First-principles data

When vacant O site near the boundary between HfO2 and GaAs(110) (d = 2.0 Å from interface 1 (upper GaAs(110)/a-HfO2 interface) into amorphous HfO2, coordinated by 3 Hf) is calculated with HSE (remark: one site in one model; a metastable level; this method missed its lab check; includes rebonding), the vertical charge transition level above the GaAs VBM (charge -2 → -1) is 0.19 eV, the Franck-Condon relaxation energy in charge state -1 after the vertical transition from -2 is 0.64 eV and the mass-weighted displacement ΔQ between charge states -1 and -2 is 14.9 amu^½ Å.